Computed values

crystal & space group & method & remark & formation energy [eV/atom] \\
\hline
Al3PAs2 & P63mc & mBEEF & doubtful: it includes the strain energy of another functional's geometry & -0.69 \\
CuSn₄ & P4/nbm, #125 & DFT-LDA & - & 0.03 \\